Simulation summary

wurtzite GaP, +2.4% shear strain between [11-20] and [0001] by PET-MAD-S 1.6 (machine-learned potential) → energy relative to the unstrained cell 1.558 meV/atom, shear stress 1.021 GPa
CuCd2GaS4 (space group I-42m), -3.6% biaxial strain in the (100) plane by PET-MAD-S 1.6 (machine-learned potential) → energy relative to the unstrained cell 12.49 meV/atom, mean in-plane stress, positive in tension -2.605 GPa
Cd3HgZn2Se6 (space group P3m1), +0.75% biaxial strain in the (0001) plane by PET-MAD-S 1.6+D3(BJ) (machine-learned potential) → energy relative to the unstrained cell 0.732 meV/atom, mean in-plane stress, positive in tension 0.607 GPa
In2GaAlN4 (space group Pc), +1.6% biaxial strain in the (001) plane by GFN1-xTB (tight binding) → energy relative to the unstrained cell 3.916 meV/atom, mean in-plane stress, positive in tension 2.611 GPa
ordered Zr0.25Ti0.75O2 (space group #12), -1% biaxial strain in the (001) plane by GFN1-xTB (tight binding) → energy relative to the unstrained cell 1.447 meV/atom, mean in-plane stress, positive in tension -2.362 GPa
ordered Ga0.125Al0.875As (space group #115), +3% biaxial strain in the (001) plane, other dimensions held by PBEsol → energy relative to the unstrained cell 19.48 meV/atom, mean in-plane stress, positive in tension 4.279 GPa
beta-Cu2HgI4 (space group I-42m), +2.4% biaxial strain in the (100) plane by MACE-MPA-0 (machine-learned potential) → energy relative to the unstrained cell 2.343 meV/atom, mean in-plane stress, positive in tension 0.434 GPa
Ga6P3As2Sb (space group #8), +1% biaxial strain in the (010) plane by PBEsol → energy relative to the unstrained cell 1.984 meV/atom, mean in-plane stress, positive in tension 1.541 GPa
HfAuGa (space group #187), +4.5% biaxial strain in the (0001) plane, other dimensions held by PET-OMat-S (machine-learned potential) → energy relative to the unstrained cell 64.73 meV/atom, mean in-plane stress, positive in tension 11.16 GPa
ordered Hf0.625Zr0.375N (space group #8), -2% uniaxial strain along [010] by PBEsol (remark: doubtful) → energy relative to the unstrained cell 5.567 meV/atom
Co2PAs (space group Pmc21), -2.4% biaxial strain in the (001) plane by PBEsol (remark: doubtful) → energy relative to the unstrained cell 13.87 meV/atom
ordered Sn0.125Si0.375Ge0.5 (space group #38), -1% biaxial strain in the (010) plane by LDA → energy relative to the unstrained cell 2.371 meV/atom, mean in-plane stress, positive in tension -1.648 GPa
La2CoAlO6 (space group P4/mmm), -1% biaxial strain in the (100) plane by PBE → energy relative to the unstrained cell 3.012 meV/atom, mean in-plane stress, positive in tension -4.157 GPa
C, 2D sheet, +2% uniaxial strain in its plane, at right angles to a shortest lattice vector, other dimensions held by LCBOP (force field) → energy relative to the unstrained cell 10.32 meV/atom, uniaxial stress, positive in tension 6.165 N/m
GeSi2O6 (space group C222), -2% biaxial strain in the (100) plane by PET-OMat-S (machine-learned potential) → energy relative to the unstrained cell 6.023 meV/atom, mean in-plane stress, positive in tension -3.247 GPa
LiF2H (space group R-3m), +2% biaxial strain in the (0001) plane by SCAN → energy relative to the unstrained cell 1.001 meV/atom, mean in-plane stress, positive in tension 1.770 GPa
K2NaAlF6 (space group #225), -0.75% biaxial strain in the (111) plane by MACE-MPA-0+D3(BJ) (machine-learned potential) → energy relative to the unstrained cell 0.442 meV/atom, mean in-plane stress, positive in tension -0.711 GPa
PbSiN2 (space group #156), -0.5% biaxial strain in the (0001) plane by MACE-MPA-0+D3(BJ) (machine-learned potential) → energy relative to the unstrained cell 0.638 meV/atom, mean in-plane stress, positive in tension -1.307 GPa
SnSi5C6 (space group P3m1), +2.25% biaxial strain in the (0001) plane, other dimensions held by PBE (remark: doubtful) → energy relative to the unstrained cell 17.34 meV/atom
K2NiO2 (space group #139), -2.4% biaxial strain in the (001) plane by SevenNet-l3i5 (machine-learned potential) → energy relative to the unstrained cell 4.340 meV/atom, mean in-plane stress, positive in tension -1.416 GPa
rock-salt MgO, -1.6% uniaxial strain along [111] by PET-OMat-S (machine-learned potential) → energy relative to the unstrained cell 2.464 meV/atom, uniaxial stress, positive in tension -5.127 GPa
PbHg2ZnTe4 (space group #25), +0.5% biaxial strain in the (001) plane by PBE → energy relative to the unstrained cell 0.163 meV/atom, mean in-plane stress, positive in tension 0.126 GPa
ZrGeSi4N8 (space group R3m), +2% biaxial strain in the (11-20) plane by GFN1-xTB (tight binding) → energy relative to the unstrained cell 10.60 meV/atom, mean in-plane stress, positive in tension 8.494 GPa
Ge2Sb2SeTe4 (space group #8), -1.6% biaxial strain in the (001) plane by PBEsol → energy relative to the unstrained cell 5.534 meV/atom, mean in-plane stress, positive in tension -1.871 GPa
SiO2 (space group #33), +3% biaxial strain in the (001) plane, other dimensions held by PBE → energy relative to the unstrained cell 4.278 meV/atom, mean in-plane stress, positive in tension 1.604 GPa
TaNb3P4 (space group Pm), -0.5% uniaxial strain along [001] by PET-OMAD-S (machine-learned potential) → energy relative to the unstrained cell 0.253 meV/atom, uniaxial stress, positive in tension -0.942 GPa
NaBiS2 (space group I41/amd), +1.2% uniaxial strain along [100] by MACE-MPA-0 (machine-learned potential) → energy relative to the unstrained cell 1.113 meV/atom, uniaxial stress, positive in tension 1.214 GPa
ordered Mg0.25Cd0.25Zn0.5O (space group #38), -0.75% uniaxial strain along [010] by MACE-MPA-0+D3(BJ) (machine-learned potential) → energy relative to the unstrained cell 0.181 meV/atom, uniaxial stress, positive in tension -0.567 GPa
C15b ZrNi5, -2.4% biaxial strain in the (111) plane, other dimensions held by PET-OMat-S (machine-learned potential) → energy relative to the unstrained cell 20.76 meV/atom, mean in-plane stress, positive in tension -11.90 GPa
TaMn2 Laves phase, +1.6% biaxial strain in the (0001) plane, other dimensions held by CHGNet 0.3.0 (machine-learned potential) → energy relative to the unstrained cell 7.685 meV/atom, mean in-plane stress, positive in tension 5.662 GPa
SnCdSe2 (space group #123), +2.4% uniaxial strain along [001] by r²SCAN → energy relative to the unstrained cell 4.427 meV/atom, uniaxial stress, positive in tension 2.365 GPa
InGaSb2 (space group P3m1), +2% biaxial strain in the (0001) plane by PBEsol → energy relative to the unstrained cell 7.240 meV/atom, mean in-plane stress, positive in tension 1.786 GPa